{"formula": "AgCa2Sr (100) surface", "sg": "Cmcm", "case": "top layer AgCa2Sr, then AgCa2Sr", "xc": "r²SCAN", "outward relaxation of surface Sr atoms relative to the slab center [Å]": -0.03, "outward relaxation of surface Ca atoms relative to the slab center [Å]": 0.01, "outward relaxation of surface Ag atoms relative to the slab center [Å]": -0.28}
{"formula": "tricalcium aluminate", "sg": "I4/mmm", "case": "Cl_O defect, reduced coordinates (0, 0, 0.3), position 4e", "xc": "r²SCAN with HSE06 band edges", "photoluminescence linewidth at 300 K for recombination of a valence-band hole with the defect in charge state 0 [eV]": 0.80}
{"formula": "DyPS4", "sg": "I41/acd", "case": "nickel-on-dysprosium substitution, Wyckoff 8a (0, 0.25, 0.38), at the chemical potential limit that most favors the defect", "xc": "r²SCAN with HSE06 band edges", "defect formation energy of the +3 charge state for EF at the valence band edge [eV]": 1.05, "defect formation energy of the +2 charge state for EF at the valence band edge [eV]": 0.79, "defect formation energy of the +1 charge state for EF at the valence band edge [eV]": 1.13, "defect formation energy of the 0 charge state for EF at the valence band edge [eV]": 1.59, "defect formation energy of the -1 charge state for EF at the valence band edge [eV]": 2.78, "defect formation energy of the -2 charge state for EF at the valence band edge [eV]": 4.98}
{"formula": "AsP5", "sg": "Cm", "case": "C on P's site, site 2a at 0.6 0 0.7", "xc": "r²SCAN+rVV10 with HSE06 band edges", "ε(−/0) − Ev [eV]": 0.05, "Ec − ε(−/0) [eV]": 0.72}
{"formula": "BaCaO4 (001) surface", "sg": "P-1", "case": "top layer half a plane of O, then CaO2, from the bulk band edges", "xc": "HSE06", "E_vac − E_VBM [eV]": 5.35}
{"formula": "CoIrP (100) surface", "sg": "F-43m", "case": "top layer half a plane of P, then CoIr", "xc": "r²SCAN", "WF [eV]": 5.07}
{"formula": "NiAs-type barium oxide", "sg": "P6_3/mmc", "case": "Sr_Ba defect, in the growth regime where the defect forms most readily", "xc": "r²SCAN with HSE06 band edges", "defect formation energy of the +2 charge state for EF at the valence band edge [eV]": -0.30, "defect formation energy of the +1 charge state for EF at the valence band edge [eV]": -0.22, "defect formation energy of the 0 charge state for EF at the valence band edge [eV]": 0.16}
{"formula": "BiO6VZn2", "sg": "P-1", "case": "vanadium antisite on the Zn site, Wyckoff 2i, at 0.28 0.39 0.67 in direct coordinates", "xc": "r²SCAN with HSE06 band edges", "0–0 transition energy for electron capture starting from charge state +3 [eV]": 2.27, "reorganisation energy λ for electron capture by a centre of charge +3 [eV]": 0.78, "⟨ħω⟩ (e⁻ capture, initial q = +3) [meV]": 72, "lower limit of the Huang-Rhys parameter for electron capture at q = +3": 10.7, "classical ΔEb for nonradiative electron capture at charge +3 [eV]": 0.72, "luminescence peak if a centre of charge +3 captures an electron radiatively [eV]": 1.49}
{"formula": "Ba3Hf2S7 (101) surface", "sg": "I4/mmm", "case": "top layer half a plane of S, then HfS, S and Ba, from the bulk band edges", "xc": "HSE06", "E_vac − E_VBM [eV]": 5.64}
{"formula": "La5O12Ti2 (11-2) surface", "sg": "C2/m", "case": "top layer O, then TiO4, O and 5 La", "xc": "r²SCAN", "outward relaxation of surface O atoms relative to the slab center [Å]": -0.11}
{"formula": "CeRbTe2 (10-11) surface", "sg": "R-3m", "case": "top layer half a plane of Rb, then Te", "xc": "r²SCAN+rVV10", "outward relaxation of surface Rb atoms relative to the slab center [Å]": 0.04}
{"formula": "Mg6O8Zr", "sg": "Fm-3m", "case": "V_O defect, reduced coordinates (0.24, 0, 0), position 24e", "xc": "DD-RSH-CAM", "remark": "The perfect crystal gains by a distortion that a defect or a carrier set off in another calculation, so it is probably unstable at 0 K, and these numbers are for the undistorted form", "ε(2−/−) − Ev [eV]": 7.61, "Ec − ε(2−/−) [eV]": 0.52}
{"formula": "IGZO", "sg": "P2/m", "case": "V_In–Sn_Ga center, modeled as an ordered alloy", "xc": "HSE06", "remark": "the host may rearrange around Sn_Ga–v_In(+1); Sn_Ga–v_In(-1) can rearrange into a lower defect; Sn_Ga–v_In can rearrange into a lower defect", "ε(−/+) − Ev [eV]": 1.14, "Ec − ε(−/+) [eV]": 1.85}
{"formula": "HgCd2S3", "sg": "Cc", "case": "interstitial H, in the growth that favours it most", "xc": "r²SCAN+rVV10 with HSE06 band edges", "defect formation energy of the +1 charge state for EF at the valence band edge [eV]": 0.30, "defect formation energy of the 0 charge state for EF at the valence band edge [eV]": 1.81, "defect formation energy of the -1 charge state for EF at the valence band edge [eV]": 3.86}
{"formula": "Ag2CuAsO4", "sg": "P1", "case": "(112) surface, ending in half a plane of O over Ag2As, from the bulk band edges", "xc": "HSE06", "E_vac − E_VBM [eV]": 5.98}
{"formula": "Ag3NbSe2S2", "sg": "Cmm2", "case": "(111) surface, ending in AgSe (out of Ag2Se) over AgNbSeS, from the bulk band edges", "xc": "r²SCAN+rVV10", "CBM depth below vacuum [eV]": 3.34}